Computed values

Formula  Space group  Functional  Distance to the next valence band [eV]
tetragonal Rb<sub>2</sub>Li<sub>2</sub>TeSe  P4mm, No. 99  r2SCAN+rVV10  0.00
monoclinic Bi<sub>2</sub>Sn<sub>3</sub>S<sub>6</sub>  C2/m, No. 12  r2SCAN+rVV10  0.26
monoclinic C<sub>12</sub>H<sub>19</sub>N<sub>3</sub>O<sub>5</sub>  C2, No. 5  r2SCAN+rVV10  0.03
monoclinic Rb<sub>2</sub>HfBr<sub>4</sub>Cl<sub>2</sub>  C2/m, No. 12  r2SCAN+rVV10  0.16
rhombohedral CoAl<sub>3</sub>O<sub>6</sub>  R3, No. 146  r2SCAN+U  0.10
orthorhombic CsK<sub>2</sub>HgCl<sub>5</sub>  Immm, No. 71  r2SCAN+rVV10  0.29
orthorhombic CaLaAl<sub>3</sub>O<sub>7</sub>  Cmm2, No. 35  r²SCAN  0.00
tetragonal Zr<sub>2</sub>TiPd<sub>4</sub>Sb<sub>4</sub>  I-42m, No. 121  r²SCAN  0.31
rhombohedral Li<sub>4</sub>Tm<sub>3</sub>YSe<sub>8</sub>  R-3m, No. 166  r²SCAN  0.00
orthorhombic Sm<sub>2</sub>Te<sub>3</sub> (samarium(III) telluride)  Pnma, No. 62  r2SCAN+rVV10  0.24
C12H9BrCl2N2O4  P-1  r2SCAN+rVV10  0.07
tetragonal CsRb<sub>2</sub>Au<sub>3</sub>  P4/mmm, No. 123  r²SCAN  1.00
orthorhombic DyTmAg<sub>2</sub>Te<sub>4</sub>  Cmm2, No. 35  r2SCAN+rVV10  0.16
orthorhombic KCuThS<sub>3</sub>  Cmcm, No. 63  r²SCAN  0.00
K2CN4O5  P21/c  r²SCAN  0.00
orthorhombic Li<sub>2</sub>SbAsS<sub>4</sub>  Imma, No. 74  r²SCAN  0.13
tetragonal K<sub>2</sub>UO<sub>4</sub> (potassium uranate)  I4/mmm, No. 139  r²SCAN  0.24
triclinic C<sub>18</sub>H<sub>10</sub>Cl<sub>2</sub>N<sub>2</sub>O<sub>2</sub>  P-1, No. 2  r2SCAN+rVV10  1.37
tetragonal NaLi<sub>3</sub>(NH<sub>2</sub>)<sub>4</sub>  I-4, No. 82  r²SCAN  0.03
monoclinic LiCuSnS<sub>3</sub>  P2<sub>1</sub>/m, No. 11  r²SCAN  0.25
rhombohedral MgHfN<sub>2</sub>  R-3m, No. 166  r²SCAN  0.00
rhombohedral TlSrTeBr  R3m, No. 160  r2SCAN+rVV10  0.36
rhombohedral BaSn<sub>4</sub>(PO<sub>4</sub>)<sub>6</sub>  R-3, No. 148  r²SCAN  0.00
monoclinic La<sub>3</sub>CuO<sub>6</sub>  P2/m, No. 10  r²SCAN  0.24